First-principles data

RhMo2Ta3 [P4/mmm] | PBEsol | lowest optical phonon at the zone centre (negative if imaginary) 70.73 cm⁻¹ | resistivity from phonons at 300 K (in the basal plane) 22.34 μΩ cm | resistivity from phonons at 300 K (along c) 31.99 μΩ cm | electron-phonon coupling constant λ 0.489 | electrons' mean free path at 300 K 7.161 nm
SnSeTe [P-3m1], biaxial ε_∥ = -3%, (0001) plane | HSE06 | density of states within about 0.2 eV of the Fermi level 0.283 states/eV per atom
SrSn5Te6 [C2/m] | PBEsol | bulk modulus 44 GPa
AlNb8 [Fmmm] | SevenNet-l3i5 (machine-learned potential) | shear modulus (Hill average) 18.79 GPa | Young's modulus (Hill average) 54.38 GPa | Poisson's ratio (Hill average) 0.447 | longitudinal speed of sound in a polycrystal 5.011 km/s | transverse speed of sound in a polycrystal 1.549 km/s | elastic Debye temperature 199.9 K
AgCuLa2Mg2P4 [Cm] | PET-OMAD-S (machine-learned potential) | transverse speed of sound in a polycrystal 2.705 km/s | elastic Debye temperature 327.7 K
CoRh2Mo3 [P-6m2], at 8 GPa | mBEEF | volume 13 Å³ per atom
NaLaSrSSe2 [Cmcm] | r²SCAN | volume 28 Å³ per atom
Ba2SrGa2 [P-3m1] | r²SCAN | density of states within about 0.2 eV of the Fermi level 0.647 states/eV per atom | Drude plasma energy (mean over directions) 1.919 eV | Drude plasma energy (in the basal plane) 2.041 eV | Drude plasma energy (along c) 1.648 eV | resistivity times mean free path, ρλ (mean over directions) 51.74 10⁻¹⁶ Ω m² | resistivity times mean free path, ρλ (in the basal plane) 46.02 10⁻¹⁶ Ω m²
ZnHg4S4Se [R3m] | TASK | mean electron effective mass 0.07 electron masses
B5PAsSb3 [R3m], +1.5% biaxial strain in the (10-10) plane | CHGNet 0.3.0 (machine-learned potential) | lowest optical phonon at the zone centre (negative if imaginary) 39.98 cm⁻¹
HfS2 [R-3m], +1% uniaxial strain along [0001] | HSE06+D3 | mean transverse strain -0.031 %
AlGa3PN3 [Pm] | r²SCAN | volume 13 Å³ per atom
IrWTa2 [Fm-3m] | PBEsol | shear modulus (Hill average) 115.8 GPa | Young's modulus (Hill average) 305.3 GPa | elastic constant C11 415.2 GPa | elastic constant C12 212.3 GPa | elastic constant C44 126.5 GPa | Drude plasma energy (mean over directions) 5.462 eV
Cd2Ge2PSbAs2 [C2] | SevenNet-l3i5 (machine-learned potential) | volume 27 Å³ per atom
InBiPb2S5 [Cmc21] | PET-MAD-S 1.6 (machine-learned potential) (remark: doubtful: it relaxed to a cell whose proportions differ from the given one's by over 8%) | formation energy -0.7 eV per atom
AuAsTe4 [C2/m], [100] axis strained uniaxially by +0.75% | PBEsol | lowest optical phonon at the zone centre (negative if imaginary) 46.55 cm⁻¹
LiLuPdSn [F-43m] | LDA | lowest optical phonon at the zone centre (negative if imaginary) 140.8 cm⁻¹ | birefringence (extraordinary less ordinary index) 0.000
Pt2Hf2Mg [Immm] | AM05 | density of states within about 0.2 eV of the Fermi level 0.750 states/eV per atom
LaAl2In3Te6 [Cm] | LDA | energy of mixing from LaInTe2 and AlInTe2 in the R3m structure 42.18 meV/atom
GaBNP [P3m1], biaxial ε_∥ = -3.6%, (0001) plane | PBEsol | hole mass (harmonic mean over directions) 0.397 m_e | energy relative to the unstrained cell 43.76 meV/atom | mean in-plane stress, positive in tension -17.65 GPa
normal spinel Al2MgO4, biaxial ε_∥ = -1.6%, (111) plane | HSE06+BSE | refractive index at 589 nm with excitons 1.768 [observed: unstrained Al2MgO4 (Fd-3m): refractive index 1.72 (mean index)]
SnPb2ZnTe4 [P2/m] | r²SCAN | lowest optical phonon at the zone centre (negative if imaginary) -55.96 cm⁻¹
Ru2CaGeAs [I4mm], biaxial ε_∥ = -0.5%, (100) plane | r²SCAN | volume 18 Å³ per atom
In5Cd [P4/mmm] | PBEsol | calculated band gap 0.0 eV
NiGeO3 [R3c] | rigid-ion Morse (force field) (remark: not the ground state; without LO-TO splitting) | highest zone-center phonon frequency 898 cm⁻¹
TaCuO3 [R-3c] | N12 (remark: doubtful) | hole mass (harmonic mean over directions) 2.628 m_e
PdNaCsH2 [R3m] | PET-OMat-S (machine-learned potential) (remark: without LO-TO splitting) | highest zone-center phonon frequency 1821 cm⁻¹
NbZrTa2Ge2 [I4mm] | PBEsol | lowest optical phonon at the zone centre (negative if imaginary) 104.3 cm⁻¹
Sr2GeSiN4 [I-4] | PBEsol | mean electron effective mass 0.33 electron masses
ZnNaKTe2 [I-4m2] | PBEsol | hole mass (harmonic mean over directions) 0.530 m_e | shear modulus (Hill average) 7.99 GPa | Young's modulus (Hill average) 21.24 GPa | elastic constant C11 42.10 GPa | elastic constant C12 12.83 GPa
Ti2SrC2 [I4/mmm] | optB88-vdW | density of states within about 0.2 eV of the Fermi level 0.458 states/eV per atom
RhPdFeGe [F-43m] | HISS | volume 14 Å³ per atom